DFT results

HSE06 hybrid DFT gives PbInAu₄Sb₂ (No. 69) a calculated band gap of 0.00 eV. HISS gives the (110) surface of Pt2Ni3Al5 (P4/mmm) (4.2 Å film) a calculated band gap of 0.00 eV. HSE12s predicts that PtRh₂Ir(112̄0) (No. 166) (film 4.1 angstroms in thickness) has a calculated band gap of 0.00 eV. HSE06 hybrid DFT gives CuYOS (No. 129) a calculated band gap of 2.68 eV. HSE06 hybrid DFT predicts that the (001) surface of gallium monoxide (GaO) (No. 92) (film 9.0 angstroms in thickness) has a calculated band gap of 0.00 eV. GGA-PBEsol gives a (110)-oriented film of AuRhLa₃ (approximately 12 Å thick, indexed in the ordered unit cell, with Lu on the outermost La sites) a calculated band gap of 0.00 eV. GGA-PBEsol predicts that Ni₅ZrB₂ (No. 71) has a calculated band gap of 0.00 eV. GW (G₀W₀@PBE) gives AlGaInScN₄ (No. 6) a calculated band gap of 2.77 eV.